First-principles data

Crystal, Symmetry, Method, Density of electronic states g(E) within roughly 0.2 eV on either side of the Fermi level [states/eV per atom], Mean magnitude of the group velocity on the Fermi surface [10⁵ m/s]
hexagonal HfTi₂, "P-6m2, no. 187", vdW-DF3-opt1, 1.121, 2.488